First-principles data

gas-phase reaction TiI2 → TiI + I by PBE0-D3(BJ) → Ti-I distance to the leaving ligand in the reactant 2.597 Å, total Wiberg-Mayer bond order to the leaving ligand 0.87, relaxed force constant of the bond that breaks 146 N/m, Bader charge on the leaving ligand in the reactant -0.64 e, electronic dissociation energy to unrelaxed fragments 372 kJ/mol